Calculated properties

1. tetragonal TlYTe4 [I4/mcm, No. 140]: r2SCAN magnetization M 0.00 μB/atom